Calculated properties

We ran DFT-HSE06 on TlInTeO6 (space group P321) (carriers: electrons) and found that its me* (HSE06, lightest direction) is 0.20 m_e, its HSE06 electron effective mass along the heaviest direction is 0.23 m_e, its assured conduction-band density of states effective mass at the HSE06 level is 0.21 m_e, its electron Fermi-surface complexity factor calculated with the HSE06 hybrid functional is 1, its assured electron complexity factor (HSE06) is 1 and its smallest HSE06 direct gap between the first and second conduction bands near the band edge (up to 5 eV) is 3.40 eV.